Pd2WNbSi2(010) in P21/m, no. 11, 7.4 Å film by vdW-DF-cx (remark: doubtful: it includes the strain energy of another functional's geometry) -> γ_surf 2.7 J/m^2
Sr2CdPAs in Cmc21, (110) surface, 12.6 Å film by DFT-PBEsol -> γ_surf 1.0 J/m^2
Sn5As4P in I4/mmm, (110) surface, 11.3 Å film by hybrid DFT (HSE06) (remark: doubtful: it includes the strain energy of another functional's geometry) -> γ_surf 0.3 J/m^2
ErTiGe in P4/nmm, (001) surface, 7.6 Å film by LDA+U -> γ_surf 0.6 J/m^2
Rh2NiAl3 in P4/mmm, (101) surface, 11.2 Å film by hybrid DFT (HSE06) (remark: doubtful: it includes the strain energy of another functional's geometry) -> γ_surf 2.5 J/m^2
CsRb4Br5 in I4/mmm, (110) surface, 13.9 Å film by vdW-DF-C09 (remark: doubtful: it includes the strain energy of another functional's geometry) -> γ_surf 0.2 J/m^2
NbTiSi4(100) in C2/m, no. 12, 13.6 Å film by PET-OMAD-S (machine-learned potential) -> γ_surf 1.5 J/m^2
Ni2PdCo2(110) in I4/mmm, no. 139, 3.6 Å film by EAM (force field) -> γ_surf 1.9 J/m^2
FeTi5N6(010) in C2/m, no. 12, 4.5 Å film by MACE-MPA-0 (machine-learned potential) (remark: not the ground state) -> γ_surf 2.5 J/m^2
K2SCl4Br2(101) in I4/m, no. 87, 22.7 Å film by DFT (r2SCAN) -> γ_surf 0.1 J/m^2
SnAuNi2(101) in I4/mmm, no. 139, 8.8 Å film by DFT (r2SCAN) -> γ_surf 1.1 J/m^2
PdPtSrO6(11-20) in P312, no. 149, 7.8 Å film by DFT-PBEsol -> γ_surf 1.3 J/m^2
Mn5Fe2Ni3 in P4/mmm, (101) surface, 11.2 Å film by DFT-PBEsol -> γ_surf 2.7 J/m^2
Y3C(11-20) in R-3m, no. 166, 3.5 Å film by hybrid DFT (HSE06) (remark: doubtful: it includes the strain energy of another functional's geometry) -> γ_surf 1.0 J/m^2
BaAs3 in P21/c, (110) surface, 9.9 Å film by hybrid DFT (HSE06) (remark: doubtful: it includes the strain energy of another functional's geometry) -> γ_surf 0.4 J/m^2
SrAgTeF in P4/nmm, (100) surface, 10.7 Å film by PET-MAD-S 1.6+D3(BJ) (machine-learned potential) -> γ_surf 0.8 J/m^2
GaCo4Se8(001) in F-43m, no. 216, 5.0 Å film by PET-OMat-S (machine-learned potential) -> γ_surf 0.2 J/m^2
W2GeSi3(100) in P21/m, no. 11, 9.1 Å film by DFT (r2SCAN) -> γ_surf 2.4 J/m^2
LaRu2GeN in Cmcm, (100) surface, 3.9 Å film by PET-MAD-S 1.6 (machine-learned potential) -> γ_surf 1.6 J/m^2
Al4FeLa(001) in Pmma, no. 51, 20.7 Å film by optPBE-vdW (remark: doubtful: it includes the strain energy of another functional's geometry) -> γ_surf 1.2 J/m^2
In5NiY3(10-10) in P-62m, no. 189, 12.8 Å film by DFT (r2SCAN) -> γ_surf 1.0 J/m^2
Ta8Ni in I4/mmm, (110) surface, 13.5 Å film by EAM (force field) -> γ_surf 2.0 J/m^2
Ru5Ti4Ge(101) in P4/mmm, no. 123, 9.0 Å film by rev-vdW-DF2 (remark: doubtful: it includes the strain energy of another functional's geometry) -> γ_surf 3.0 J/m^2
HgGeSe(100) in Pmn21, no. 31, 7.8 Å film by hybrid DFT (HSE06) (remark: doubtful: it includes the strain energy of another functional's geometry) -> γ_surf 0.2 J/m^2